ordered In₀.₅Sc₀.₅N (space group P-3m1), P-3m1 ordering, 25% unlike pairs by r²SCAN => configurational energy relative to the ordered P-3m1 structure containing 50% unlike pairs -8.078 meV per atom